Simulation summary

Within r²SCAN+rVV10, RbHg$_2$TcBr$_8$ (P$\bar{1}$, no. 2) is found to have a separation of the two highest valence bands in the VBM spin channel of 0.68 eV.
Na2TbPuTe4 (P2/m) was studied in r²SCAN+rVV10, where its separation of the two highest valence bands in the VBM spin channel equals 0.12 eV.
Within r²SCAN, GdYCu$_2$O$_2$Te$_2$ (P4mm, no. 99) is found to have a separation of the two highest valence bands in the VBM spin channel of 0.00 eV.
Ba4PuN5 (I4, tetragonal) was studied in r²SCAN, where its separation of the two highest valence bands in the VBM spin channel equals 0.19 eV.